Task: estimate the r2SCAN meta-GGA result for LaCoAl11 [C2/m].
Answer: interband ε2 (0.5 eV) 144, interband ε2 (0.75 eV) 93, interband ε2 (1 eV) 76, interband ε2 (1.25 eV) 59, interband ε2 (1.5 eV) 45 and interband ε2 (2 eV) 30

Task: estimate the r2SCAN meta-GGA result for monoclinic Sn₂IrMg₂ [C2/m].
Answer: interband ε2 (0.5 eV) 87, interband ε2 (0.75 eV) 48, interband ε2 (1 eV) 29, interband ε2 (1.25 eV) 17, interband ε2 (1.5 eV) 14 and interband ε2 (2 eV) 11

Task: estimate the r2SCAN meta-GGA result for epsilon-NbN [P63/mmc].
Answer: interband ε2 (3 eV) 7.9 and interband ε2 (5 eV) 5.0

Q: What does r2SCAN meta-GGA give for orthorhombic Zn₅Pt₄Sr₂ [Fmmm]?
A: The interband ε2 (0.5 eV) is 60, the interband ε2 (0.75 eV) is 31, the interband ε2 (1 eV) is 39, the interband ε2 (1.25 eV) is 35, the interband ε2 (1.5 eV) is 25 and the interband ε2 (2 eV) is 14.

Q: What does r2SCAN meta-GGA give for tetragonal Ir₂TiScLa [I-4m2]?
A: The interband ε2 (0.5 eV) is 88, the interband ε2 (0.75 eV) is 43, the interband ε2 (1 eV) is 29, the interband ε2 (1.25 eV) is 23, the interband ε2 (1.5 eV) is 26 and the interband ε2 (2 eV) is 16.

Task: estimate the r2SCAN meta-GGA result for orthorhombic Zn₂IrY [Pnma].
Answer: interband ε2 (0.5 eV) 68, interband ε2 (0.75 eV) 37, interband ε2 (1 eV) 27, interband ε2 (1.25 eV) 24, interband ε2 (1.5 eV) 23 and interband ε2 (2 eV) 17

Task: estimate the r2SCAN meta-GGA result for orthorhombic Ni₂S [Cmc2₁].
Answer: interband ε2 (0.5 eV) 50, interband ε2 (0.75 eV) 32, interband ε2 (1 eV) 27, interband ε2 (1.25 eV) 21, interband ε2 (1.5 eV) 16 and interband ε2 (2 eV) 17

Task: estimate the r²SCAN+rVV10 result for rhombohedral ZrBr (zirconium monobromide) [R-3m].
Answer: interband ε2 (0.5 eV) 9.8, interband ε2 (0.75 eV) 7.7, interband ε2 (1 eV) 5.6, interband ε2 (1.25 eV) 4.9, interband ε2 (1.5 eV) 5.4 and interband ε2 (2 eV) 6.3